Crystal; Symmetry; Method; Result
Sc₂ZnSnO₆; R3, rhombohedral; LDA; hole mass (harmonic mean over directions) 1.750 m_e
K₂MgH₃F; Immm, orthorhombic; r2SCAN; volume 15.5 Å³/atom
SnNb4Ge5; R3m; PBEsol; volume 18.8 Å³/atom
BaCuGa₂; R-3m, rhombohedral; PBEsol; formation energy -0.33 eV/atom